Computed values

[rev-vdW-DF2] Rh in place of one Al atom 4.4 Å below the Al/Ir-terminated IrAl(110) surface (remark: this method missed its lab check on pure metals): substitution energy of Rh for Al relative to bulk Rh and bulk Al = 3.38 eV
[rev-vdW-DF2] Ge in place of one Ta atom 1.2 Å below the Si-terminated TaSi2(10-12) surface, Ge relaxes off the site (remark: this method missed its lab check on pure metals): substitution energy of Ge for Ta relative to bulk Ge and bulk Ta = 1.91 eV, energy of the impurity at this site relative to the same kind of site 4.2 Å deep (negative means more stable here) = -2.37 eV
[BEEF-vdW on rescaled rev-vdW-DF2 geometries] W in place of one Si atom 4.4 Å below the Si-terminated tetragonal WSi2(112) surface (remark: the same calculation in rev-vdW-DF2 missed its lab check on pure metals): substitution energy of W for Si relative to bulk W and bulk Si = 2.33 eV
[BEEF-vdW on rescaled rev-vdW-DF2 geometries] I in place of one Ti atom in the top plane of the Si/Ti-terminated C54-TiSi2(131) surface, axes a < b < c, I relaxes off the site (remark: the same calculation in rev-vdW-DF2 missed its lab check on pure metals; metastable, as the impurity lies lower away from the site): substitutional formation energy E_f (μ_I from gaseous HI minus 1/2 H2, μ_Ti from bulk solid Ti) = 0.30 eV
[rev-vdW-DF2] Al_Si defect 1.4 Å beneath the Si-terminated MnP-type RhSi(011) surface, crystal axes b, a, c in order of increasing length (remark: this method missed its lab check on pure metals): substitution energy of Al for Si relative to bulk Al and bulk Si = 0.34 eV, energy of the impurity at this site relative to the same kind of site 4.2 Å deep (negative means more stable here) = 0.12 eV
[rev-vdW-DF2] substitutional Cl at the Ti site 0.2 Å below the Si/Ti-terminated Ti5Si3(0001) surface, Cl shifts off the site during geometry optimization (remark: this method missed its lab check on pure metals): substitutional formation energy E_f (μ_Cl from gaseous HCl minus 1/2 H2, μ_Ti from bulk solid Ti) = -0.66 eV
[r²SCAN+rVV10 on rescaled rev-vdW-DF2 geometries] single substitutional O impurity in the surface plane of Rh(100), O shifts off the site during geometry optimization (remark: the same calculation in rev-vdW-DF2 missed its lab check on pure metals): reaction energy for substituting O for Rh, consuming H2O(g) and releasing H2(g) and Rh(s) = 0.70 eV, energy of the impurity at this site relative to the same kind of site 3.7 Å deep (negative means more stable here) = -3.08 eV
[r²SCAN+rVV10 on rescaled rev-vdW-DF2 geometries] germanium replacing one molybdenum atom 0.1 Å below the tetragonal MoSi2(110) surface terminated by molybdenum and silicon (remark: the same calculation in rev-vdW-DF2 missed its lab check on pure metals): substitution energy of Ge for Mo relative to bulk Ge and bulk Mo = 1.94 eV, energy of the impurity at this site relative to the same kind of site 4.6 Å deep (negative means more stable here) = -3.56 eV
[RPBE on rescaled rev-vdW-DF2 geometries] Ag_Ru defect 4.3 Å beneath the Al-terminated (100) surface of RuAl (remark: the same calculation in rev-vdW-DF2 missed its lab check on pure metals): substitution energy of Ag for Ru relative to bulk Ag and bulk Ru = 0.61 eV
[RPBE on rescaled rev-vdW-DF2 geometries] single F dopant replacing a host atom 2.2 Å under the Ti(0001) surface, F shifts off the site during geometry optimization (remark: the same calculation in rev-vdW-DF2 missed its lab check on pure metals; magnetic, but relaxed without spin; metastable, as a structure with a displaced host atom lies over 1 eV lower): substitutional formation energy E_f (μ_F from gaseous HF minus 1/2 H2, μ_Ti from bulk solid Ti) = 1.22 eV, energy of the impurity at this site relative to the same kind of site 4.5 Å deep (negative means more stable here) = 0.41 eV
[RPBE on rescaled rev-vdW-DF2 geometries] I in place of one Ti atom 4.0 Å below the Al-terminated Al3Ti(110) surface, I relaxes off the site (remark: the same calculation in rev-vdW-DF2 missed its lab check on pure metals; a host atom moved far off its site): substitutional formation energy E_f (μ_I from gaseous HI minus 1/2 H2, μ_Ti from bulk solid Ti) = 3.93 eV
[RPBE on rescaled rev-vdW-DF2 geometries] single Br dopant replacing a host atom 1.9 Å under the Pd(100) surface, Br shifts off the site during geometry optimization (remark: the same calculation in rev-vdW-DF2 missed its lab check on pure metals; metastable, as the impurity lies over 1 eV lower away from the site): substitutional formation energy E_f (μ_Br from gaseous HBr minus 1/2 H2, μ_Pd from bulk solid Pd) = 1.47 eV, energy of the impurity at this site relative to the same kind of site 3.9 Å deep (negative means more stable here) = -0.42 eV
[r²SCAN+rVV10 on rescaled rev-vdW-DF2 geometries] F in place of one Ni atom in the top plane of the ferromagnetic Ni(111) surface, F relaxes off the site (remark: the same calculation in rev-vdW-DF2 missed its lab check on pure metals): substitution energy with F referenced to HF(g) − ½ H2(g) and Ni to ferromagnetic bulk Ni = 0.36 eV, energy of the impurity at this site relative to the same kind of site 4.0 Å deep (negative means more stable here) = -2.69 eV
[rev-vdW-DF2] Cu in place of one W atom in the top plane of the W(100) surface (remark: this method missed its lab check on pure metals; a whole plane shifted sideways, so it may depend on the slab's size): substitution energy of Cu for W relative to bulk Cu and bulk W = -0.55 eV, energy of the impurity at this site relative to the same kind of site 4.6 Å deep (negative means more stable here) = -2.20 eV
[RPBE on rescaled rev-vdW-DF2 geometries] single Pt dopant replacing a host atom 2.4 Å under the Al(111) surface (remark: the same calculation in rev-vdW-DF2 missed its lab check on pure metals): substitution energy of Pt for Al relative to bulk Pt and bulk Al = -1.78 eV
[RPBE on rescaled rev-vdW-DF2 geometries] P in place of one N atom 0.8 Å below the N-terminated ε-TaN(10-11) surface (remark: the same calculation in rev-vdW-DF2 missed its lab check on pure metals): substitution energy (P taken from gaseous PH3 minus 3/2 H2, N returned to gaseous NH3 minus 3/2 H2) = 0.02 eV, energy of the impurity at this site relative to the same kind of site 4.8 Å deep (negative means more stable here) = -2.81 eV
[RPBE on rescaled rev-vdW-DF2 geometries] Co/Si-terminated CoSi(100) with one Co atom 0.9 Å below the surface replaced by Ga, Ga shifts off the site during geometry optimization (remark: the same calculation in rev-vdW-DF2 missed its lab check on pure metals; the clean slab may be magnetic): substitution energy ΔE_sub (Ga source: GaH3 gas minus 3/2 H2, Co sink: bulk ferromagnetic Co) = -0.44 eV
[RPBE on r²SCAN geometries] Al substituted at the Zr position in non-crystalline Zr61Ni39, averaged over sites (remark: not checked against measurements; a learned potential made the glass; only 2 sites gave a value): substitutional defect formation energy (bulk Al and bulk Zr reservoirs) = -0.50 eV
[RPBE on rescaled rev-vdW-DF2 geometries] substitutional O at the Sc site 2.6 Å below the Al/Sc-terminated Al3Sc(111) surface, O shifts off the site during geometry optimization (remark: the same calculation in rev-vdW-DF2 missed its lab check on pure metals; metastable, as the impurity lies lower away from the site): reaction energy for substituting O for Sc, consuming H2O(g) and releasing H2(g) and Sc(s) = 1.62 eV, energy of the impurity at this site relative to the same kind of site 4.9 Å deep (negative means more stable here) = -0.44 eV
[rev-vdW-DF2] N_Si in NiSi2(111) (Si-terminated, top-plane site), N shifts off the site during geometry optimization (remark: this method missed its lab check on pure metals): formation energy of substitutional N at the Si site relative to NH3(g) − 3/2 H2(g) and Si(s) = 2.69 eV, energy of the impurity at this site relative to the same kind of site 4.6 Å deep (negative means more stable here) = -0.15 eV
[BEEF-vdW on rescaled rev-vdW-DF2 geometries] N in place of one Al atom 5.7 Å below the Al-terminated NiAl(100) surface, N relaxes off the site (remark: the same calculation in rev-vdW-DF2 missed its lab check on pure metals; the clean slab may be magnetic; run without spin, though it may be magnetic): formation energy of substitutional N at the Al site relative to NH3(g) − 3/2 H2(g) and Al(s) = 4.45 eV
[rev-vdW-DF2] substitutional C at the Si site 4.9 Å below the Ni/Si-terminated NiSi(111) surface, crystal axes b, a, c in order of increasing length (remark: this method missed its lab check on pure metals): substitutional defect formation energy (μ_C from gaseous CH4 minus 2 H2, μ_Si from bulk solid Si) = 4.21 eV
[r²SCAN+rVV10 on rescaled rev-vdW-DF2 geometries] Al/Rh-terminated RhAl(110) with one Al atom 4.3 Å below the surface replaced by Cl (remark: the same calculation in rev-vdW-DF2 missed its lab check on pure metals): substitutional formation energy E_f (μ_Cl from gaseous HCl minus 1/2 H2, μ_Al from bulk solid Al) = 6.64 eV
[rev-vdW-DF2] Hf in place of one Ru atom 4.2 Å below the Ru(0001) surface (remark: this method missed its lab check on pure metals): substitution energy of Hf for Ru relative to bulk Hf and bulk Ru = -0.55 eV
[r²SCAN+rVV10 on rescaled rev-vdW-DF2 geometries] W_Si in ZrSi2(021) (Si-terminated, top-plane site), axes c < a < b (remark: the same calculation in rev-vdW-DF2 missed its lab check on pure metals): substitution energy of W for Si relative to bulk W and bulk Si = 3.72 eV, energy of the impurity at this site relative to the same kind of site 5.6 Å deep (negative means more stable here) = 1.15 eV
[RPBE on r²SCAN geometries] Ru on W's site in amorphous W64B20N16, mean over sites (remark: not checked against measurements; a learned potential made the glass): substitutional defect formation energy (bulk Ru and bulk W reservoirs) = -0.20 eV
[r²SCAN+rVV10 on rescaled rev-vdW-DF2 geometries] single Cl dopant replacing a host atom 4.4 Å under the Ir(111) surface (remark: the same calculation in rev-vdW-DF2 missed its lab check on pure metals): substitutional formation energy E_f (μ_Cl from gaseous HCl minus 1/2 H2, μ_Ir from bulk solid Ir) = 5.21 eV
[r²SCAN+rVV10 on rescaled rev-vdW-DF2 geometries] Sn in place of one Si atom in the top plane of the Si-terminated IrSi(011) surface, axes b < a < c (remark: the same calculation in rev-vdW-DF2 missed its lab check on pure metals): energy to substitute tin for silicon, with solid α-tin and solid silicon as reservoirs = 0.31 eV
[r²SCAN+rVV10 on rescaled rev-vdW-DF2 geometries] single Ga dopant replacing a host atom 2.5 Å under the Cu(110) surface (remark: the same calculation in rev-vdW-DF2 missed its lab check on pure metals): formation energy of substitutional Ga at the Cu site relative to GaH3(g) − 3/2 H2(g) and Cu(s) = -1.96 eV, energy of the impurity at this site relative to the same kind of site 3.7 Å deep (negative means more stable here) = -0.01 eV
[PBEsol on r²SCAN geometries] Al substituted at the Ta position in non-crystalline Ta50N32O18, averaged over sites (remark: not checked against measurements; a learned potential made the glass): substitutional defect formation energy (bulk Al and bulk Ta reservoirs) = 0.32 eV
[BEEF-vdW on rescaled rev-vdW-DF2 geometries] Cu_Si in CoSi2(111) (Si termination, depth 6.1 Å) (remark: the same calculation in rev-vdW-DF2 missed its lab check on pure metals; the thin clean slab is slightly more stable with its upper planes slid): substitution energy of Cu for Si relative to bulk Cu and bulk Si = 1.24 eV
[RPBE on rescaled rev-vdW-DF2 geometries] substitutional W at the Co site 4.1 Å below the Al/Co-terminated CoAl(110) surface (remark: the same calculation in rev-vdW-DF2 missed its lab check on pure metals): E_sub (W from W(s), Co to FM Co(s)) = 2.86 eV